First-principles data

With r²SCAN+U, we obtain for CaLaTiO4 (Aem2, orthorhombic) an electron effective mass of 1.90 m0.